Computed values

[r²SCAN+U] Ba3FeNb2O9 (C2/m) (remark: has imaginary modes): most imaginary phonon frequency = -421 cm-1, highest phonon frequency = 793 cm-1, highest longitudinal phonon frequency at gamma = 785 cm-1
[r2SCAN] ZrTiTe4 (P2/m): phonon energy below which half of the resistivity at 77 K lies = 11 meV
[r²SCAN + spin-orbit coupling] BeSiSb2 (I-42d), holes (remark: The undoped crystal's own electrons and holes change the coefficient by 10 μV/K or more up to 10¹⁸ per cm³ at 600 K and up to 10¹⁹ at 900 K, and the second set's often at heavier doping and lower temperature too. Those values hang on the gap, and on giving electrons and holes the same relaxation time. r2SCAN usually makes a gap too narrow. HSE06 gives these bands a gap of 0.73 eV): highest power factor over relaxation time (with a coefficient of at least 100 microvolt per K, 300 K) = 4.8 ×10¹⁰ W/(m K² s), highest power factor over relaxation time (with a coefficient of at least 100 microvolt per K, 600 K) = 17 ×10¹⁰ W/(m K² s), highest power factor over relaxation time (with a coefficient of at least 100 microvolt per K, 900 K) = 38 ×10¹⁰ W/(m K² s)
[r2SCAN] Ba2Ag(BO3)2 (C2/m), at 600 K: median free path (heat carriers) = 7.8 nm, median speed (heat carriers) = 2.2 km/s, median lifetime (heat carriers) = 3.4 ps
[PBEsol] Mn3Fe8Si5 (Pm-3m): plasma energy (carriers by spin, each) = 1.1 eV, states at Fermi level (carriers by spin, each) = 0.32 per eV per atom, electron phonon coupling lambda (carriers by spin, each) = 0.54, transport electron phonon coupling (carriers by spin, each) = 0.46
[r²SCAN + spin-orbit coupling] Rb2AgAsS4 (P-1), n-type conduction: Seebeck coefficient at 600 K (doping 1e+18 per cm³) = -573 μV/K, Seebeck coefficient at 600 K (doping 1e+19 per cm³) = -377 μV/K, Seebeck coefficient at 600 K (doping 1e+20 per cm³) = -202 μV/K, Seebeck coefficient at 600 K (doping 1e+21 per cm³) = -80 μV/K
[r2SCAN] PdSeO3 (Pnma), at 300 K: lattice thermal conductivity = 6.8 W/(m K), isotopically pure lattice thermal conductivity = 6.9 W/(m K), lattice thermal conductivity in 100 nm grains = 4.5 W/(m K), lattice thermal diffusivity = 3.0 mm²/s, isochoric heat capacity = 2.28 MJ/(m³ K), heat capacity weighted anharmonic linewidth percent of frequency = 1.7
[HSE06 + spin-orbit coupling] Sr2SeS (P4/mmm), n-type conduction: Seebeck coefficient at 900 K (doping 1e+18 per cm³) = -633 μV/K, Seebeck coefficient at 900 K (doping 1e+19 per cm³) = -435 μV/K, Seebeck coefficient at 900 K (doping 1e+20 per cm³) = -242 μV/K, Seebeck coefficient at 900 K (doping 1e+21 per cm³) = -86 μV/K
[r2SCAN] InOF (Fddd), inner-shell 1s electrons of F atoms, reference: LiF, in space group 225: binding energy shift = 0.83 eV, initial state part of the shift = 2.25 eV, screening part of the shift = -1.41 eV
[r2SCAN] BaO2 (Pnma): mean phonon frequency (Ba) = 103 cm-1, mean phonon frequency (O) = 333 cm-1
[r²SCAN+rVV10] KAgTe (P63/mmc), at 300 K: lattice thermal conductivity (a) = 1.7 W/(m K), lattice thermal conductivity (b) = 1.7 W/(m K), lattice thermal conductivity (c) = 0.73 W/(m K)
[r2SCAN] zircon ThGeO4: mean on site force constant (Th) = 302 N/m, mean on site force constant (Ge) = 574 N/m, mean on site force constant (O) = 223 N/m